{"formula": "CoI3", "sg": "R-3", "case": "under 6 GPa", "xc": "DD-r2SCANH", "computed band gap [eV]": 0.88}